Compound  Space group  Method  Result
Ca2Na8Rb3H7  I4/mmm  r²SCAN  ρ 1.58 g/cm^3; ΔE vs. competing phases 30 meV atom⁻¹; cohesive energy Ec 1.83 eV/atom; Fermi-level density of states 0.23 per eV per atom
copper iodide  P3m1  r2SCAN+rVV10  polar well depth 136.1 meV atom⁻¹; barrier height ΔE for switching the polarization from +P to −P 136.1 meV atom⁻¹
Cd4CsSb2I3  P-4m2  r2SCAN+rVV10  DOS effective mass of electrons mde 0.17 m₀; m*e along the lightest axis 0.15 m₀; maximum directional electron effective mass 0.24 m₀; energy separation to the next conduction band at the CBM 0.91 eV; valence-band DOS effective mass 3.21 m₀; minimum eigenvalue of the hole effective-mass tensor 0.35 m₀
ordered Ba0.8Ca0.2O  I4  r2SCAN+rVV10  ρ 5.68 g/cm^3; ΔE vs. competing phases 55 meV atom⁻¹; cohesive energy Ec 5.40 eV/atom